Formula; System; Functional; Remark; Quadrupole coupling C_Q of ¹⁷O [MHz]
am-InGaZnO4; O atom (bonded to 2 Ga and 1 Zn at 1.83 to 1.95 Å), quenched structure 1, no defects; HSE06 on r2SCAN geometries; "such values missed their lab check; a learned potential made the glass"; 5.11